Q: What does HSE06 give for wurtzite ZnO alloyed with Ca at 4.17% of the cation sites (fully relaxed, single Zn$_{46}$Ca$_2$O$_{48}$ SQS, single domain) (remark: the same calculation in r2SCAN+rVV10 missed its lab check)?
A: The d33 piezoelectric coefficient is 11.5 pm/V, the d31 piezoelectric coefficient is -5.4 pm/V, the d15 piezoelectric coefficient is -10.3 pm/V and the thin-film piezoelectric coefficient d33,f along c, substrate-clamped is 5.96 pm/V.

Task: estimate the LDA result for wurtzite-type AlN with calcium substituted on 25% and germanium on 25% of the cation sites (fully relaxed, single Al$_{24}$Ca$_{12}$Ge$_{12}$N$_{48}$ SQS, single domain) (remark: the same calculation in r2SCAN+rVV10 missed its lab check).
Answer: d33 piezoelectric coefficient 10.1 pm/V, d31 piezoelectric coefficient -4.4 pm/V, d15 piezoelectric coefficient -4.5 pm/V and thin-film piezoelectric coefficient d33,f along c, substrate-clamped 6.22 pm/V

Task: estimate the r2SCAN result for wurtzite-type GaN with beryllium substituted on 8.33% and germanium on 8.33% of the cation sites (fully relaxed, single Ga$_{40}$Be$_4$Ge$_4$N$_{48}$ SQS, single domain) (remark: the same calculation in r2SCAN+rVV10 missed its lab check).
Answer: d33 piezoelectric coefficient 2.0 pm/V, d31 piezoelectric coefficient -1.1 pm/V, d15 piezoelectric coefficient -2.3 pm/V and thin-film piezoelectric coefficient d33,f along c, substrate-clamped 1.52 pm/V

Q: What does PBEsol give for orthorhombic Pca2₁ Hf$_{0.5}$Zr$_{0.5}$O$_2$ (zero external stress, one Hf$_{16}$Zr$_{16}$O$_{64}$ SQS supercell, one domain, index 1 for the long axis and 3 for the polar axis, pointing along P relative to fluorite) (remark: not checked against measurements)?
A: The d33 piezoelectric coefficient is -2.3 pm/V, the d31 piezoelectric coefficient is -2.4 pm/V, the d32 piezoelectric coefficient is -2.4 pm/V, the d15 piezoelectric coefficient is -2.7 pm/V, the d24 piezoelectric coefficient is 8.4 pm/V and the thin-film piezoelectric coefficient d33,f along c, substrate-clamped is -3.82 pm/V.

Task: estimate the r2SCAN+rVV10 result for polar o-Hf$_{0.5}$Zr$_{0.5}$O$_2$ with 25% of the cations replaced by Ce (zero external stress, one Hf$_{12}$Zr$_{12}$Ce$_8$O$_{64}$ SQS supercell, one domain, index 1 for the long axis and 3 for the polar axis, pointing along P relative to fluorite) (remark: not checked against measurements; functionals disagree widely).
Answer: d33 piezoelectric coefficient -2.6 pm/V and thin-film piezoelectric coefficient d33,f along c, substrate-clamped -3.45 pm/V

Q: What does r2SCAN give for germanium-doped wurtzite Al$_{0.67}$Sc$_{0.33}$N (6.25% of the cation sites) with 2.08% compensating cation vacancies (fully relaxed, single Al$_{28}$Sc$_{16}$Ge$_3$N$_{48}$ SQS, single domain) (remark: the same calculation in r2SCAN+rVV10 missed its lab check)?
A: The d33 piezoelectric coefficient is 19.8 pm/V, the d31 piezoelectric coefficient is -6.7 pm/V, the d15 piezoelectric coefficient is -2.4 pm/V and the thin-film piezoelectric coefficient d33,f along c, substrate-clamped is 11.97 pm/V.

Q: What does r2SCAN give for wurtzite GaN alloyed with Fe at 8.33% of the cation sites (fully relaxed, single Ga$_{44}$Fe$_4$N$_{48}$ SQS, single domain) (remark: the same calculation in r2SCAN+rVV10 missed its lab check)?
A: The d33 piezoelectric coefficient is 2.6 pm/V, the d31 piezoelectric coefficient is -1.4 pm/V, the d15 piezoelectric coefficient is -2.8 pm/V and the thin-film piezoelectric coefficient d33,f along c, substrate-clamped is 1.88 pm/V.

Task: estimate the HSE06 result for wurtzite-type Al$_{0.75}$Sc$_{0.25}$N with magnesium substituted on 2.08% and hafnium on 2.08% of the cation sites (fully relaxed, single Al$_{34}$Sc$_{12}$HfMgN$_{48}$ SQS, single domain) (remark: the same calculation in r2SCAN+rVV10 missed its lab check).
Answer: d33 piezoelectric coefficient 15.9 pm/V, d31 piezoelectric coefficient -5.8 pm/V, d15 piezoelectric coefficient -2.6 pm/V and thin-film piezoelectric coefficient d33,f along c, substrate-clamped 9.54 pm/V

Task: estimate the r2SCAN+rVV10 result for polar orthorhombic Hf$_{0.75}$Zr$_{0.25}$O$_2$ (space group 29) with cation-site Sc at 6.25% and compensating O vacancies on 1.56% of the O sublattice (zero external stress, one Hf$_{23}$Zr$_7$Sc$_2$O$_{63}$ SQS supercell, one domain, index 1 for the long axis and 3 for the polar axis, pointing along P relative to fluorite) (remark: not checked against measurements).
Answer: d33 piezoelectric coefficient -1.9 pm/V, d31 piezoelectric coefficient -2.0 pm/V, d32 piezoelectric coefficient -2.1 pm/V, d15 piezoelectric coefficient -2.2 pm/V, d24 piezoelectric coefficient 7.2 pm/V and thin-film piezoelectric coefficient d33,f along c, substrate-clamped -3.21 pm/V

Q: What does r2SCAN give for wurtzite AlN with compensating vacancies on 4.17% of the cation sites and compensating vacancies on 4.17% of the N sites (stress-free, Al46N46 cell, single domain)?
A: The d33 piezoelectric coefficient is 6.2 pm/V, the d31 piezoelectric coefficient is -2.4 pm/V, the d15 piezoelectric coefficient is -2.2 pm/V and the thin-film piezoelectric coefficient d33,f along c, substrate-clamped is 4.75 pm/V.

Task: estimate the LDA result for In-substituted wurtzite AlN (16.7% of all cation sites) with substitution limited to every second c-plane cation layer (Al$_{40}$In$_8$N$_{48}$ periodic cell, no epitaxial constraint, relaxed lattice, free of domain walls) (remark: the same calculation in r2SCAN+rVV10 missed its lab check).
Answer: d33 piezoelectric coefficient 5.4 pm/V, d31 piezoelectric coefficient -2.5 pm/V, d15 piezoelectric coefficient -4.1 pm/V and thin-film piezoelectric coefficient d33,f along c, substrate-clamped 3.91 pm/V

Q: What does HSE06 give for HfO$_2$ doped with 6.25% Mo (cation-site basis) in the polar orthorhombic Pca2_1 phase, with 3.12% cation vacancies (cation-site basis) as charge compensation (zero external stress, one Hf$_{29}$Mo$_2$O$_{64}$ SQS supercell, one domain, index 1 for the long axis and 3 for the polar axis, pointing along P relative to fluorite) (remark: not checked against measurements)?
A: The d33 piezoelectric coefficient is -2.9 pm/V, the d31 piezoelectric coefficient is -13.0 pm/V, the d32 piezoelectric coefficient is -3.5 pm/V, the d15 piezoelectric coefficient is -7.5 pm/V, the d24 piezoelectric coefficient is 2.6 pm/V and the thin-film piezoelectric coefficient d33,f along c, substrate-clamped is -6.06 pm/V.

Q: What does PBEsol give for wurtzite-type GaN with zinc substituted on 16.7% and zirconium on 16.7% of the cation sites (fully relaxed, single Ga$_{32}$Zn$_8$Zr$_8$N$_{48}$ SQS, single domain) (remark: the same calculation in r2SCAN+rVV10 missed its lab check)?
A: The d33 piezoelectric coefficient is 11.0 pm/V, the d31 piezoelectric coefficient is -4.3 pm/V, the d15 piezoelectric coefficient is -3.9 pm/V and the thin-film piezoelectric coefficient d33,f along c, substrate-clamped is 7.24 pm/V.

Task: estimate the PBEsol result for B4 ZnO with 2.08% S occupancy of the anion site (Zn$_{48}$O$_{47}$S periodic cell, no epitaxial constraint, relaxed lattice, free of domain walls) (remark: the same calculation in r2SCAN+rVV10 missed its lab check).
Answer: d33 piezoelectric coefficient 11.6 pm/V, d31 piezoelectric coefficient -5.8 pm/V, d15 piezoelectric coefficient -13.6 pm/V and thin-film piezoelectric coefficient d33,f along c, substrate-clamped 5.72 pm/V

Task: estimate the r2SCAN result for Pca2₁ ZrO$_2$ with Lu on 12.5% and Nb on 12.5% of the cation sites (zero external stress, one Zr$_{24}$Lu$_4$Nb$_4$O$_{64}$ SQS supercell, one domain, index 1 for the long axis and 3 for the polar axis, pointing along P relative to fluorite) (remark: not checked against measurements).
Answer: d33 piezoelectric coefficient -2.2 pm/V, d31 piezoelectric coefficient -7.3 pm/V, d32 piezoelectric coefficient -3.2 pm/V, d15 piezoelectric coefficient -5.3 pm/V, d24 piezoelectric coefficient 10.0 pm/V and thin-film piezoelectric coefficient d33,f along c, substrate-clamped -4.80 pm/V

Q: What does PBEsol give for orthorhombic Pca2_1 Hf$_{0.5}$Zr$_{0.5}$O$_2$ doped with Ge on 3.12% of the cation sites, with uncompensated vacancies on 1.56% of the O sites (zero external stress, one Zr$_{16}$Hf$_{15}$GeO$_{63}$ SQS supercell, one domain, index 1 for the long axis and 3 for the polar axis, pointing along P relative to fluorite) (remark: not checked against measurements)?
A: The d33 piezoelectric coefficient is -2.7 pm/V, the d31 piezoelectric coefficient is -2.4 pm/V, the d32 piezoelectric coefficient is -2.7 pm/V, the d15 piezoelectric coefficient is -5.1 pm/V, the d24 piezoelectric coefficient is 8.6 pm/V and the thin-film piezoelectric coefficient d33,f along c, substrate-clamped is -4.31 pm/V.

Q: What does PBEsol give for wurtzite GaN alloyed with Y at 4.17% of the cation sites (fully relaxed, single Ga$_{46}$Y$_2$N$_{48}$ SQS, single domain) (remark: the same calculation in r2SCAN+rVV10 missed its lab check)?
A: The d33 piezoelectric coefficient is 3.6 pm/V, the d31 piezoelectric coefficient is -1.8 pm/V, the d15 piezoelectric coefficient is -3.7 pm/V and the thin-film piezoelectric coefficient d33,f along c, substrate-clamped is 2.53 pm/V.

Q: What does PBEsol give for Pca2₁ ZrO$_2$ with La on 6.25% and Mo on 3.12% of the cation sites (zero external stress, one Zr$_{29}$La$_2$MoO$_{64}$ SQS supercell, one domain, index 1 for the long axis and 3 for the polar axis, pointing along P relative to fluorite) (remark: not checked against measurements)?
A: The d33 piezoelectric coefficient is -3.4 pm/V, the d31 piezoelectric coefficient is -5.7 pm/V, the d32 piezoelectric coefficient is -2.7 pm/V, the d15 piezoelectric coefficient is -4.2 pm/V, the d24 piezoelectric coefficient is 10.1 pm/V and the thin-film piezoelectric coefficient d33,f along c, substrate-clamped is -5.91 pm/V.

Q: What does PBEsol give for polar orthorhombic ZrO$_2$ (space group 29) with cation-site Pb at 9.38% and compensating O vacancies on 4.69% of the O sublattice (zero external stress, one Zr$_{29}$Pb$_3$O$_{61}$ SQS supercell, one domain, index 1 for the long axis and 3 for the polar axis, pointing along P relative to fluorite) (remark: not checked against measurements)?
A: The d33 piezoelectric coefficient is -3.4 pm/V, the d31 piezoelectric coefficient is -1.7 pm/V, the d32 piezoelectric coefficient is -8.3 pm/V, the d15 piezoelectric coefficient is -4.7 pm/V, the d24 piezoelectric coefficient is 10.0 pm/V and the thin-film piezoelectric coefficient d33,f along c, substrate-clamped is -6.35 pm/V.

Q: What does PBEsol give for polar orthorhombic HfO$_2$ (space group 29) with cation-site La at 18.8% and compensating O vacancies on 4.69% of the O sublattice (zero external stress, one Hf$_{26}$La$_6$O$_{61}$ SQS supercell, one domain, index 1 for the long axis and 3 for the polar axis, pointing along P relative to fluorite) (remark: not checked against measurements; the polar phase is strongly distorted)?
A: The d33 piezoelectric coefficient is -1.4 pm/V, the d31 piezoelectric coefficient is -2.3 pm/V, the d32 piezoelectric coefficient is -0.7 pm/V, the d15 piezoelectric coefficient is 0.9 pm/V, the d24 piezoelectric coefficient is 4.9 pm/V and the thin-film piezoelectric coefficient d33,f along c, substrate-clamped is -2.40 pm/V.

Q: What does r2SCAN give for orthorhombic Pca2_1 ZrO$_2$ with Al and Ge on 12.5% and 6.25% of the cation sites and compensating V_O on 3.12% of the O sites (zero external stress, one Zr$_{26}$Al$_4$Ge$_2$O$_{62}$ SQS supercell, one domain, index 1 for the long axis and 3 for the polar axis, pointing along P relative to fluorite) (remark: not checked against measurements; the polar phase is strongly distorted; uncertain, as one strain is very soft)?
A: The d33 piezoelectric coefficient is -10.9 pm/V, the d31 piezoelectric coefficient is -25.5 pm/V, the d32 piezoelectric coefficient is -4.7 pm/V, the d15 piezoelectric coefficient is -8.0 pm/V and the d24 piezoelectric coefficient is -11.7 pm/V.

Q: What does HSE06 give for polar orthorhombic (Pca21) ZrO2 with Gd on 12.5% of the cation sites and F on 6.25% of the anion sites (stress-free, one quasi-random Zr28Gd4O60F4 cell, single domain, axis 1 the long one and 3 along the polarization as counted from fluorite) (remark: not checked against measurements)?
A: The d33 piezoelectric coefficient is -1.5 pm/V, the d31 piezoelectric coefficient is -4.3 pm/V, the d32 piezoelectric coefficient is -1.9 pm/V, the d15 piezoelectric coefficient is -3.9 pm/V, the d24 piezoelectric coefficient is 7.1 pm/V and the thin-film piezoelectric coefficient d33,f along c, substrate-clamped is -3.25 pm/V.

Task: estimate the PBEsol result for ferroelectric orthorhombic (Pca2_1) Hf$_{0.25}$Zr$_{0.75}$O$_2$ with 6.25% uncompensated oxygen vacancies (per O site) (zero external stress, one Zr$_{24}$Hf$_8$O$_{60}$ SQS supercell, one domain, index 1 for the long axis and 3 for the polar axis, pointing along P relative to fluorite) (remark: not checked against measurements).
Answer: d33 piezoelectric coefficient -5.5 pm/V, d31 piezoelectric coefficient -0.8 pm/V, d32 piezoelectric coefficient -2.6 pm/V, d15 piezoelectric coefficient -2.5 pm/V, d24 piezoelectric coefficient 8.5 pm/V and thin-film piezoelectric coefficient d33,f along c, substrate-clamped -6.73 pm/V

Q: What does r2SCAN give for wurtzite BeO alloyed with Zn at 4.17% of the cation sites (fully relaxed, single Be$_{46}$Zn$_2$O$_{48}$ SQS, single domain) (remark: not checked against measurements)?
A: The d33 piezoelectric coefficient is 0.8 pm/V, the d31 piezoelectric coefficient is -0.4 pm/V, the d15 piezoelectric coefficient is -0.4 pm/V and the thin-film piezoelectric coefficient d33,f along c, substrate-clamped is 0.60 pm/V.